| formula | space group | case | theory | remark | result |
|---|---|---|---|---|---|
| PtAuAgZn | P4mm | - | v2-sregTM | - | N(E) within ~0.4 eV of E<sub>F</sub> 0.282 states/eV per atom |
| Hf<sub>2</sub>ZrS<sub>4</sub>Se<sub>2</sub> | C2 | - | rVV10 | without LO-TO splitting | highest Γ-point phonon frequency 303 cm^-1 |
| H8Mn4P4SO19 | P1 | - | PBEsol+DMFT | not the ground state | largest paramagnetic-state d-shell local moment at long times 3.998 μB; max. instantaneous d moment 4.082 μB |
| Zr2Zn3 | Cmcm | (001) surface, 6.3 Å film | DFT-PBEsol | - | surface energy per unit area 1.75 J/m² |
| RhPd | - | (0001) film, about 9 Å thick ({0001} on the underlying hexagonal axes), with Ni for the outermost Pd | PBEsol+SOC | - | total magnetic moment per atom 0.42 μ_B/atom |
| MoInO4 | P21/c | (001) surface, 3.6 Å film | TASK | - | largest single-site spin moment (m<sub>max</sub>) 0.865 μB |
| Mo7Ag | C2/m | Zn substituting for Ag, 1 in 4 | hybrid DFT (HSE06) | - | ΔE<sub>sub</sub> -1.45 eV |
| Rh3Cu | R-3m | (11-20) surface, 8.0 Å film | DFT-PBEsol | - | WF 4.54 eV |
| ScAu3O6 | P-1 | P substituting for O (site 2 of 3), 16.7% P | DFT (r2SCAN) | - | theoretical maximum bandgap in the neighbourhood of the Fermi energy 1.851 eV; theoretical ε(lowest unoccupied) − ε(highest occupied) 0.000 eV |
| LaYNiCu | F-43m | - | DFT-PBEsol | without LO-TO splitting | highest Γ-point phonon frequency 135 cm^-1 |
| 2H β-GaSe | - | Nb<sub>Ga</sub>, 1 out of 16 | DFT (LDA) | doubtful: the moment doesn't fit the electron count, so bands are partly filled on this k-mesh | net spin magnetisation per cell 1.894 μB; largest single-site spin moment (m<sub>max</sub>) 1.089 μB |
| SeS3 | P1 | - | r2SCAN+D3(BJ) | - | compression modulus 15 GPa |
| MgZn<sub>3</sub>SSe<sub>3</sub>(010) surface | Cm | 10.0 Å thick film | hybrid DFT (HSE06) | - | surface energy per unit area 0.38 J/m² |
| La<sub>2</sub>InGaO<sub>6</sub> | P2<sub>1</sub>/c | - | SCAN | doubtful: it includes the strain energy of another functional's geometry | enthalpy of formation -2.94 eV atom⁻¹ |
| Ti<sub>3</sub>CuGa<sub>3</sub> | C2/m | - | DFT (r2SCAN) | - | unit cell dimension a 10.29 angstrom; b-axis lattice constant 3.114 angstrom; length of lattice vector c 14.04 angstrom |
| ordered Cs<sub>0.5</sub>Rb<sub>0.5</sub>S | Imm2 | V<sub>Rb</sub><sup>×</sup>, 32-atom supercell | DFT-PBEsol | doubtful: the moment doesn't fit the electron count, so bands are partly filled on this k-mesh | net spin magnetisation per cell 0.574 μB; largest single-site spin moment (m<sub>max</sub>) 0.046 μB |
| V<sub>2</sub>In(100) surface | I4/mmm | 6.3 Å thick film | hybrid DFT (HSE06) | - | WF 3.50 eV |
| MgI<sub>2</sub> | R-3m | two-dimensional structure, 3L | MS1 | - | conduction band minimum below the vacuum level 2.43 eV |
| Heusler TiCo<sub>2</sub>Al | Fm-3m | Pb<sub>Al</sub>, 1 out of 8 | DFT (r2SCAN) | - | N(E) within ~0.4 eV of E<sub>F</sub> 0.339 states/eV per atom; spin polarization ratio near the Fermi energy 77.69 %; net spin magnetisation per cell 9 μB; largest single-site spin moment (m<sub>max</sub>) 1.005 μB |
| Pt<sub>2</sub>Ni<sub>8</sub>Ga(110) surface | C2/m | 3.5 Å thick film | hybrid DFT (HSE06) | doubtful: it includes the strain energy of another functional's geometry | surface energy per unit area 1.76 J/m² |
| Au<sub>3</sub>In<sub>2</sub>Sb(010) surface | Cmcm | 3.7 Å thick film | PET-OMat-S (machine-learned potential) | - | surface energy per unit area 0.39 J/m² |
| InGaS2 | I4/mcm | - | evGW@r2SCAN | doubtful | theoretical E<sub>g</sub> 0.83 eV |
| CaHgSn(10-10) surface | P6<sub>3</sub>mc | 16.6 Å thick film | BEEF-vdW | - | WF 4.25 eV |
| KUF<sub>6</sub>(11-20) surface | R-3 | 7.7 Å thick film | hybrid DFT (HSE06) | - | conduction band minimum below the vacuum level 4.49 eV |